Calculated properties

Task: estimate the r2SCAN meta-GGA result for an O atom (bonded to 1 In, 2 Ga and 1 Zn; 3.85 Å from the defect) at an O vacancy (charge +2; the missing O was bonded to 1 In and 2 Ga; nearest metals In at 2.3 Å, Ga at 2.5 Å, Zn at 2.9 Å, Ga at 3.1 Å and Ga at 3.5 Å) in InGaZnO₄ (amorphous, low density, 5.53 g/cm³) (remark: such values missed their lab check; a learned potential made the glass).
Answer: ¹⁷O NMR quadrupolar coupling parameter C_Q 2.48 MHz and quadrupole asymmetry parameter η 0.60